TiN(100) + 11.2 O/nm² (adsorbed on the bare surface), 0.71 nm² supercell; r2SCAN+rVV10 (remark: a rebuilt layer, which a real surface needn't reach; the slab may be too thin); mean Bader charge before the modification (surface Ti bonded to 2 O of the added atoms): 1.84 e; mean Bader charge after the modification (surface Ti bonded to 2 O of the added atoms): 2.17 e; mean length of the intact back bonds to N before the modification (surface Ti bonded to 2 O of the added atoms): 2.117 Å; mean length of the intact back bonds to N after the modification (surface Ti bonded to 2 O of the added atoms): 1.909 Å
amorphous indium-zinc oxide (1:3 In:Zn), O atom (bonded to 1 In and 3 Zn; 3.53 Å from the defect) at interstitial H (charge +1; as a hydroxyl; nearest metals Zn at 2.1 Å, Zn at 2.4 Å, In at 2.6 Å, In at 2.7 Å and Zn at 2.7 Å); r2SCAN (remark: not checked against measurements; a learned potential made the glass; includes a lasting rearrangement of the glass; without the cell's charged background, about 0.2 eV higher per unit of positive charge; with the core hole its sign may differ); initial-state O 1s binding-energy shift (relative to its element's mean in the defect-free film): -0.06 eV; initial-state O 1s binding-energy shift (relative to the same atom without the defect): 0.16 eV
Os (P63/mmc), free-standing 1.1 nm thick (11-20) film, 8 atomic layers; RPBE on rescaled r2SCAN geometries (remark: the relaxation wasn't fully converged; functionals differ widely on its moments); largest atomic magnetic moment: 0.00 μB
a 6-atom Cu cluster on α-cristobalite SiO2(101) with 4.9 Si-H per nm²; r2SCAN+rVV10 (remark: this method missed its lab check; reactions weren't searched for, so a lower one may exist); energy of a form that breaks surface bonds, relative to the lowest intact form: -0.74 eV
interstitial O in amorphous Ga-Zn oxide (Ga:Zn = 1:2), at a site where it rests at charge 0 as a peroxide ion, with O bonded to Ga at 1.89 Å, Zn at 1.98 Å, and O bonded to Zn at 1.96 Å, Zn at 1.98 Å; HISS (remark: a learned potential made the glass; not checked against measurements, and a related check on crystals missed; a single hole may be bound too weakly; one site in one model); transition level below conduction band (0/-1): 1.48 eV; transition level below conduction band (-1/-2): 1.85 eV; transition level above valence band (0/-1): 2.34 eV; transition level above valence band (-1/-2): 1.97 eV
the gas-phase reaction Ti(NHtBu)(NMe2)3 → Ti(NH2)(NMe2)3 + Me2C=CH2; transition-state theory on ωB97M-V//PBE0-D3(BJ) (remark: not checked against measurements); log10 of the high-pressure rate constant in s⁻¹ (200 °C): -18.8; log10 of the high-pressure rate constant in s⁻¹ (300 °C): -13.2; log10 of the high-pressure rate constant in s⁻¹ (400 °C): -9.3
Be-doped rock-salt MgO (1 Be replacing Mg in 16 formula units), zero applied stress; r2SCAN+rVV10 (remark: not checked against measurements); energy relative to 0.937 rock-salt MgO + 0.063 wurtzite BeO: 106.1 meV per formula unit
NaCl-type yttrium monosulfide, structure optimized with r2SCAN; LAK + Boltzmann transport with a constant mean free path (remark: not checked against measurements); transverse orbital magnetoresistance Δρ/ρ (averaged over three axes, with field times mean free path at 100 T nm): 0.54 %; transverse orbital magnetoresistance Δρ/ρ (averaged over three axes, with field times mean free path at 1000 T nm): 10 %; longitudinal orbital magnetoresistance Δρ/ρ (averaged over three axes, with field times mean free path at 100 T nm): 0.32 %; longitudinal orbital magnetoresistance Δρ/ρ (averaged over three axes, with field times mean free path at 1000 T nm): 2.8 %
wurtzite gallium nitride (P6₃mc, no. 186), pair made of a Ga-site vacancy and a B dopant on a Ga site, charge -3, C1 symmetry, local vibrational mode: the 2nd highest of 6 found about its light atoms, in a phonon gap; r2SCAN (remark: its lab check passed, but had no case like this; the defect has a further local mode, which wasn't calculated; further local modes may be missing); harmonic wavenumber: 496 cm-1; harmonic wavenumber (¹⁰B in place of ¹¹B at the defect's B): 499 cm-1
Al₂Ba₃Ge₂ (Immm, no. 71), relaxed using the r2SCAN functional, a the shortest axis and c the longest; PBEsol; mean Fermi velocity: 3.64 ×10⁵ m/s
amorphous MoO3 with 4.1 OH per nm² (a model of molybdenum's native oxide), reaction Hf(NO3)4 → Hf(NO3)3* + NO3*, 1.46 nm² cell; rev-vdW-DF2//r2SCAN+rVV10 (remark: not checked against measurements; one patch of a glass that a learned potential made); reaction energy (from the separated reactants to the adsorbed products): 0.32 eV
(benzene)(1,3-cyclohexadiene)ruthenium adsorbed on bare Mo(110), 0.89 intact molecules per nm²; r2SCAN+rVV10 (remark: this method missed its lab check; partly dissociated, with a bond stretched by over 18%); adsorption energy (negative if bound): -3.75 eV
4-methylamino-3-penten-2-one adsorbed on hydroxylated α-Al2O3(0001), with 15.3 bridging OH per nm², 0.73 intact molecules per nm²; rev-vdW-DF2//r2SCAN+rVV10 (remark: not checked against measurements); adsorption energy (negative if bound): -0.89 eV
gas-phase ion-pair formation e⁻ + Et2S → CH3CH2S⁻ + C2H5⁺ + e⁻, parent molecule: diethyl sulfide; CCSD(T)//ωB97X-D3(BJ) (remark: not checked against measurements); thermochemical threshold energy at 0 K: 9.23 eV
single Mo adatom on Cu(111) with 0.25 ML Ta substituted into the top layer; r2SCAN+rVV10 (remark: functionals disagree on its spin; the added element's arrangement is assumed); distance to the nearest Ta atom (at the easiest hop's saddle): 2.28 Å; height above the clean surface's outermost atom (at the easiest hop's saddle): 1.73 Å; Bader charge (at the easiest hop's saddle): 0.20 e; magnitude of its Hirshfeld spin moment (at the easiest hop's saddle): 1.91 μB
amorphous HfO2 with 6.7 OH per nm², H2O adsorbed on a full inhibitor layer of 3-hexyne (bound by hexyne + H* → C6H11*; 2.5 per nm²), 1.19 nm² cell; HSE06-D3(BJ)//r2SCAN+rVV10 (remark: r2SCAN+rVV10 missed its lab check on layers' densities and losses; one patch of a glass that a learned potential made); molecular adsorption energy (negative if bound): -0.88 eV
tantalum nitride (P-6m2, no. 187), free-standing 1.17 nm thick (11-20) film, 8 atomic layers thick, [0001] transport direction, T = 300 K; r2SCAN (remark: not checked against measurements; magnetic here, unlike the bulk, perhaps spuriously; functionals differ widely on its moments; another spin state competes); ballistic conductance per width: 5.61 G₀/nm; ballistic conductance per cross-sectional area: 0.370 ×10¹⁵ S/m²; ratio to the bulk's ballistic conductance per area: 15.7; ratio to the bulk's conductivity (at the same constant relaxation time): 15.2; share of the ballistic conductance in the majority spin channel: 54 %
Al/Sc-terminated Al₃Sc(111) with one Sc atom 4.9 Å below the surface replaced by W; rev-vdW-DF2; height of W above the clean surface's top atoms: -4.95 Å; displacement of W from the lattice site: 0.03 Å; distance from W to the nearest Al: 2.84 Å; Bader charge of W: -1.98 e; largest displacement of a host atom: 0.10 Å
nickel monoaluminide (Pm-3m, no. 221), free-standing 1.07 nm thick (111) film, 13 atomic layers, Al-terminated on both sides, T = 300 K, transport along [10-1]; RPBE on rescaled r2SCAN geometries (remark: not checked against measurements); ballistic conductance per width: 9.89 G₀/nm; ballistic conductance per cross-sectional area: 0.701 ×10¹⁵ S/m²; ratio to the bulk's ballistic conductance per area: 0.703; ratio to the bulk's conductivity (at the same constant relaxation time): 0.712
amorphous indium-gallium oxide (1:2 In:Ga), O atom (bonded to 2 Ga at 1.82 to 1.85 Å), defect-free, melt-quenched sample 2; r2SCAN with semicore states (remark: such values missed their lab check; a learned potential made the glass); quadrupole coupling C_Q of ¹⁷O: 5.14 MHz
surface reaction SiH₃Cl_ads → SiH₂Cl_ads + H_ads on NiSi(010) terminated by both Ni and Si atoms (axis convention b < a < c); harmonic transition-state theory on r2SCAN+rVV10//rev-vdW-DF2 (remark: the same calculation in rev-vdW-DF2 missed its lab check on barriers); log10 of the forward rate constant in s⁻¹ (200 °C): 11.8; log10 of the forward rate constant in s⁻¹ (300 °C): 12.1; log10 of the forward rate constant in s⁻¹ (400 °C): 12.2; log10 of the backward rate constant in s⁻¹ (300 °C, per site at unit coverages): 6.2; log10 of the reaction probability per collision from the gas (300 °C): 0.0
Ag₂Y (I4/mmm, no. 139), structure optimized with r2SCAN; r2SCAN + SOC + Boltzmann transport with a constant mean free path (remark: the same calculation in r2SCAN missed its lab check); ordinary weak-field Hall coefficient at 295 K (negative if electron-like) (field along a): -3.03 ×10⁻¹⁰ m³/C; ordinary weak-field Hall coefficient at 295 K (negative if electron-like) (field along c): 3.32 ×10⁻¹⁰ m³/C; ordinary weak-field Hall coefficient at 295 K (negative if electron-like) (averaged over directions): -0.913 ×10⁻¹⁰ m³/C
intermediate in the gas-phase ligand-exchange reaction WOCl₄ + BH₃ → WH(O)Cl₃ + BH₂Cl, spin multiplicity 1, containing both the breaking and the forming bonds; PBE0-D3(BJ)//ωB97X-D3(BJ) (remark: not checked against measurements); enthalpy at 298 K relative to the separated reactants: -71.9 kJ/mol
loss of Cl⁻ from CHFCl on gas-phase electron attachment to leave neutral CHF; r2SCAN-D4//ωB97X-D3(BJ) (remark: not checked against measurements); thermochemical threshold energy at 0 K: 0.20 eV